First-principles data

formula  symmetry  system  functional  remark  result
gaseous NbCl5(PMe3)⁺  -  doublet, cation of: pentachloro(trimethylphosphine)niobium  ωB97X-D3(BJ)  -  zero-point energy 3.315 eV
amorphous ternary oxide containing indium and gallium in a mole ratio of 2 to 1  -  In atom (bonded to 5 O; to 6 O without the defect; 2.14 Å from the defect) at an O vacancy (charge +2; the missing O was bonded to 3 In and 1 Ga; nearest metals Ga at 1.8 Å, In at 2.1 Å, In at 2.1 Å, In at 2.6 Å and Ga at 3.8 Å)  r2SCAN meta-GGA  not checked against measurements; a learned potential made the glass; includes a lasting rearrangement of the glass; without the cell's charged background, about 0.2 eV higher per unit of positive charge; with the core hole its sign may differ  initial-state ΔBE(In 1s) vs. the In mean in the defect-free film 0.34 eV; initial-state ΔBE(In 1s) vs. the same atom without the defect 0.11 eV
amorphous In-Ga-Zn oxide (In:Ga:Zn = 3:1:1)  -  O atom (bonded to 3 In and 1 Zn; 3.88 Å from the defect) at an O vacancy with one H 3.6 Å away (charge -1; as H on metal; the missing O was bonded to 3 In; the metals nearest to the vacant site are Ga at 1.7 Å, In at 1.7 Å, In at 2.3 Å, In at 3.1 Å and In at 3.1 Å)  LAK on r2SCAN geometries  such values missed their lab check; a learned potential made the glass; it may ionize in a larger cell; metals trap two of the electrons, and in HSE06 such forms are almost never as stable as charge +1  ¹⁷O quadrupolar coupling constant C_Q -1.96 MHz
WSe2  -  Se primary knock-on atom (PKA), 2H polytype, bonded to 3 W, 150-atom cell at 0 K, r2SCAN+rVV10 lattice, recoil about 3° off [0001] and 47° from a bonded neighbour, impact parameter 0.2 Å to the Se atom 3.3 Å ahead, single trajectory at 42.8 eV recoil energy  r2SCAN molecular dynamics  -  displacement of the primary knock-on atom from its lattice site at 5.55 fs 0.56 Å; displacement of the primary knock-on atom from its lattice site at 9.05 fs 0.89 Å; displacement of the primary knock-on atom from its lattice site at 12.86 fs 1.23 Å; displacement of the primary knock-on atom from its lattice site at 18.88 fs 1.66 Å; displacement of the primary knock-on atom from its lattice site at 27.62 fs 2.01 Å; displacement of the primary knock-on atom from its lattice site at 41.89 fs 2.19 Å
diamond (C)  -  N–H complex (N_C–H_i), charge +1, C3v symmetry, local vibrational mode: the only one, mainly a stretch of N-H  HSE06 at r2SCAN's lattice  rough, as the stretch pulls hard on its neighbours  harmonic wavenumber 2660 cm-1
a 4-atom Mn cluster on monolayer 1T-PtSe2  -  -  r2SCAN+rVV10  this method missed its lab check; reactions weren't searched for, so a lower one may exist  ΔE (surface-bond-breaking vs lowest-energy intact configuration) -6.15 eV
elementary step Al(CH3)Cl2* + * → AlCl2* + CH3* on Al-terminated NiAl(100)  -  -  optB88-vdW//rev-vdW-DF2  the same calculation in rev-vdW-DF2 missed its lab check  barrier height from the adsorbed reactant to the transition state 0.63 eV; saddle-point energy with respect to the gaseous reactant -2.00 eV
hydroxylated α-Al2O3(0001), with 15.3 bridging OH per nm²  -  band of the umbrella of CH3 bonded to Si (2 modes per cell) at the reacting site before the step O-H* + O-SiMe2(NMe2)* → (O)2SiMe2* + HNMe2 (earlier: SiMe2(NMe2)2 binds at O-H and loses NMe2 as HNMe2), 1.4 nm² cell  r2SCAN+rVV10  such values missed their lab check in r2SCAN+rVV10  mean harmonic wavenumber weighted by IR intensity 1247 cm-1; vibrational wavenumber in the harmonic approximation with hydrogen exchanged for deuterium 995 cm-1
monoclinic HfO2  P21/c  C on O's site next to interstitial Li, charge -1, on the O site with 4 Hf at 2.14 to 2.25 Å  r2SCAN meta-GGA  such values missed their lab check, which had only other elements; the frozen core may make Hf's shifts 10 to 20% too large  Hf 4f EB(defective) − EB(pristine) in the initial-state picture for an atom 2.0 Å from the defect centre -0.88 eV; Hf 4f EB(defective) − EB(pristine) in the initial-state picture for an atom 2.3 Å from the defect centre -0.71 eV; Hf 4f EB(defective) − EB(pristine) in the initial-state picture for an atom 2.6 Å from the defect centre -0.82 eV; Hf 4f EB(defective) − EB(pristine) in the initial-state picture for an atom 3.2 Å from the defect centre -0.81 eV; Hf 4f EB(defective) − EB(pristine) in the initial-state picture for an atom 3.5 Å from the defect centre -0.06 eV
interstitial hydrogen near the interface between SiO2 and Si(110)  -  amorphous SiO2 layer, 4.4 Å away from interface 1, bonded to 1 oxygen when the charge is +1 and to 1 silicon when it is -1  TASK  one site in one model; shallow levels aren't counted; its rebonding leaves an atom further out short of a bond  most stable charge state over the full Si bandgap -1 e
gaseous WF2  -  name: tungsten difluoride  binary-encounter-Bethe (BEB) theory on G0W0 levels//ωB97X-D3(BJ)  not checked against measurements; a ground state's spin is unsure  total electron ionization (EI) cross-section maximum 7.74 Å²; energy of the electron-impact ionisation cross-section maximum 82 eV
one cesium atom on an unsupported 1H-WSe2 monolayer with two neighbouring columns of selenium removed  -  at the energy maximum along the penetration reaction coordinate  r2SCAN+rVV10  -  distance from the sheet's mid-plane 1.00 Å; Bader charge of Cs 0.66 e; local magnetic moment on the Cs atom from Hirshfeld partitioning 0.01 μB; net spin magnetization 1 μB; closest Cs–W distance 2.95 Å; closest Cs–Se distance 3.11 Å
HfZrO4  Pc  substitutional Ta on the Hf site (TaHf), polar orthorhombic phase, Hf and Zr in alternate (001) planes, charge -2, spin 1/2, about C1 symmetry, nucleus: Ta with 6 O at 2.06 to 2.36 Å, part of the defect and with the most spin  HSE06 hybrid DFT  transition-metal guests' couplings missed their lab check; this charge is never the stable one; much of the isotropic part may be the PAW potential's error; the PAW potential made test molecules' isotropic parts too large; the orbital term is left out, and may be large; the isotropic part lacks core polarization; in a test radical the isotropic part was over 25% off the all-electron value  ¹⁸¹Ta isotropic hyperfine constant a -201 MHz
amorphous In-Ga-Zn-O (In:Ga:Zn = 4:1:1)  -  O atom (bonded to 1 In, 1 Ga and 2 Zn; 3.13 Å from the defect) at an O vacancy (charge 0; the missing O was bonded to 2 In, 1 Ga and 1 Zn; nearest metals Zn at 1.7 Å, Ga at 2.0 Å, In at 2.4 Å, In at 2.6 Å and Ga at 3.2 Å)  r2SCAN meta-GGA  such values missed their lab check; a learned potential made the glass  ¹⁷O quadrupolar coupling constant C_Q 2.57 MHz; EFG asymmetry parameter η 0.49
SrF2  Fm-3m  fluorite-type structure, in tension along [111], other stresses relaxed  r2SCAN meta-GGA  -  [1-10] lateral strain at a longitudinal tensile strain of 15% -3.5 %; [1-10] lateral strain at a longitudinal tensile strain of 17.5% -3.8 %; [1-10] lateral strain at a longitudinal tensile strain of 20% -4.1 %
reaction 13 Al(CH3)3(g) + 5/2 [NiCl2]2(g) → Ni5Al3(s) + 10 Al(CH3)2Cl(g) + 19 CH3(g)  -  -  rev-vdW-DF2  this method missed its lab check, putting depositions too far uphill  ΔEel for the reaction 13.07 eV; Gibbs free energy of reaction at 200 °C and 1 bar partial pressure of each gas 3.55 eV; Gibbs free energy of reaction at 300 °C and 1 bar partial pressure of each gas 1.88 eV; Gibbs free energy of reaction at 400 °C and 1 bar partial pressure of each gas 0.24 eV
MnP-type NiSi (101) twin boundary with Mn in place of Ni  -  solute coverage 1.98 atoms/nm²  r2SCAN + Landauer transport  this method missed its lab check on pure metals' clean boundaries; a lower structure may exist; the solute hardly binds there; the solute's site lies off the boundary plane; the functionals differ widely on the added resistance; what a magnetic solute adds depends strongly on the functional; may not be converged  ΔγGB (specific resistance change from the clean GB) -0.030 fΩ m²; resistance–area product (RA) 1.64 fΩ m²; electron reflection coefficient R (mean) 50.7 %; Landauer conductance per unit area 0.3081 ×10¹⁵ S/m²
Si(100)-(2×1), with one F on each dimer atom  -  etch step (*Si)2(*SiF)SiF + HF(g) → (*Si)2SiF2 + *SiHF (HF breaking the Si-Si dimer bond), 1.18 nm² cell  ωB97M-V//r2SCAN+rVV10 with a CCSD(T) cluster correction  not checked against measurements  E_ads before reaction (negative = bound) -0.38 eV
the first transition state in the aqueous cleavage of the Si-O bond of Si(OH)3-OH by water (helped by acetic acid)  -  3 further explicit waters, etchant at 1 mol/L, associative path; at this point: Si-O forms and 2 H transfers  B3LYP-D4/C-PCM  -  Si–O distance to the leaving group 1.748 Å; imaginary frequency magnitude 660 cm-1; length of the forming Si–O bond 1.845 Å; ∠(forming bond, bond to LG) 86 °
5-layer stack of BN in Ab Ca Ab Ca Ac stacking  -  anion positions in capital letters, lowest atomic plane first  rev-vdW-DF2  not checked against measurements; this method probably binds layers somewhat too strongly  interlayer adhesion energy per interface 21.30 meV/Å^2
rutile SnO2  P42/mnm  Al on Sn's site next to In on Sn's site, charge -1, spin 1/2, about Cs symmetry, nucleus: Sn with 6 O at 2.01 to 2.18 Å, 2.18 Å from the atom with the most spin  HSE06 hybrid DFT  -  N↑ − N↓ in the atom's Voronoi cell -0.006 electrons; local s-channel spin population (PAW-sphere projection) -0.003 electrons; p-orbital spin population in the atom's PAW sphere -0.007 electrons; d contribution to the site's PAW-sphere spin magnetisation -0.002 electrons; f-orbital spin population in the atom's PAW sphere 0.001 electrons
adsorbed Ni atom on an isolated single layer of 2D antimony in the buckled honeycomb phase  -  -  HSE06 hybrid DFT  such sites, shapes and spins missed their lab check  N_↑ − N_↓ (q = -1) 1 μB; nearest-neighbor Ni–Sb distance in charge state -1 2.53 Å; QB(Ni) at q = -1 -0.32 e
dissociation of adsorbed TiBr4 into adsorbed TiBr3 and Br on the H-covered, Al-terminated Al3Ti(110) surface (17.1 H nm⁻²)  -  slab cell with a surface area of 1.4 nm²  RPBE//rev-vdW-DF2  the layer rearranges into a higher form than its reference, and a lower one may exist; the search may have missed a lower arrangement of the layer; any barrier to entering the layer is left out  saddle-point energy with respect to the gaseous reactant 0.49 eV
Mo(acac)3 adsorbed on Mo(110) precovered with 3.4 C2H5 per nm²  -  1.75 nm² cell, acac: acetylacetonate  rev-vdW-DF2  -  total net Bader charge summed over the adsorbate atoms -3.08 e; Δφ on adsorption -0.07 eV; highest harmonic vibrational frequency of the adsorbate 3136 cm-1
zincblende GeSi  F-43m  substitutional Ir on the Si site (IrSi), ordered approximant, net defect charge +1 e, 1×10²⁶ defects/m³, e-ph scattering omitted  PBEsol (partly with r2SCAN force constants) + T-matrix and Boltzmann transport  the same calculation in r2SCAN missed its lab check on dopants that give free carriers; from a small supercell, whose images affect the defect strongly; the real, disordered material conducts heat much less well  average inverse relaxation time for phonon-defect scattering at 0.5 THz (mass term only) 0.067 ns⁻¹; average inverse relaxation time for phonon-defect scattering at 1 THz (mass term only) 1.6 ns⁻¹; average inverse relaxation time for phonon-defect scattering at 1.5 THz (mass term only) 24 ns⁻¹; average inverse relaxation time for phonon-defect scattering at 2 THz (mass term only) 190 ns⁻¹; average inverse relaxation time for phonon-defect scattering at 3 THz (mass term only) 33 ns⁻¹; average inverse relaxation time for phonon-defect scattering at 4 THz (mass term only) 34 ns⁻¹
Ru-substituted 2H-WS2 (P63/mmc, 4.17% of W replaced, N_Ru = 7.7×10²⁰ cm⁻³)  -  bulk layered crystal, periodic neutral dopants, undoped r2SCAN+rVV10 lattice, site symmetry mm2, no SOC  TASK on r2SCAN+rVV10 geometries  not checked against measurements; another form is close in energy, and other methods may prefer it  dopant-induced CB edge shift (host-core reference) 0.005 eV; conduction-band-edge spectral weight after doping 80 %; percentage contribution of ruthenium to the conduction band minimum (CBM) 2.2 %
YAl3N4  Cm  substitutional Pd on the Y site (PdY), chemically ordered alloy  G₀W₀@r2SCAN + r2SCAN relaxation energies  less sure for a partly filled d or f shell; a charge may not be stable; an unsure finite-size correction; the host's gap may be too narrow; not converged with the cell's size; not checked against measurements  (−2/−3) thermodynamic transition level above the valence band edge 3.73 eV
beta-Ga2O3  -  N–vacancy complex (NO–VGa), mean bond lengths 1.84 Å to the 4 O neighbours of the Ga site and 1.87 Å to the 3 Ga neighbours of the O site, net magnetization 0 μB at charge -2 and 1 μB at charge -3  HISS  one charge is never the lowest (negative U); the pair isn't bound at some charges; this method missed its lab check  (−2/−3) thermodynamic transition level above the valence band edge 3.45 eV; (−2/−3) thermodynamic transition level below the conduction band edge 1.94 eV
NH3-aided attack of water that breaks the Ge–Ge bond of the Ge cluster model GeH(OH)2-GeH3 in the aqueous phase  -  3 additional explicit water molecules, 1 M etchant, associative mechanism  ωB97M-V/SMD//B3LYP-D4  this method missed its lab check; the change with temperature is unreliable; ωB97M-V's barriers for Ge and SiGe are far above those from measured etch rates  ΔG‡ at 80 °C (maximum rise in G from the reactants or any prior minimum) 118.7 kJ/mol; log10 of the pseudo-first-order Eyring rate constant per bond in s⁻¹ at 80 °C and 1 mol/L etchant -4.7
wurtzite AlN  -  Ge–S complex (GeAl–SN), most favourable atomic arrangement for each defect charge  HSE06 hybrid DFT  not checked against measurements  lowest principal value of the elastic dipole tensor for q = -1, EF = E_VBM (positive = expansive) 27.3 eV; P2 (principal elastic dipole components ordered P1 ≤ P2 ≤ P3, positive = expansive), q = -1, EF = E_VBM 27.9 eV; maximum eigenvalue of the elastic dipole tensor Pij for q = -1 and EF = E_VBM (positive = expansive) 32.1 eV
TaN  P-6m2  vacancy-mediated migration of Zn, substitutional on the N site, paired with a N vacancy, chemical potentials limited by the elemental phases or spontaneous vacancy formation, competing compounds neglected  RPBE on r2SCAN geometries  the same calculation in r2SCAN missed its lab check; may not be converged with the cell's size; diffusion in real samples may be far faster  Ea for diffusion, equilibrium cv, Ta-rich 4.74 eV; Ea for diffusion, equilibrium cv, N-rich 6.63 eV
zircon (ZrSiO4)  -  substitutional Cr on the Si site (CrSi)  HSE06 hybrid DFT  this method missed its lab check  most positive thermodynamically stable charge state 2 e; lowest thermodynamically stable charge state -2 e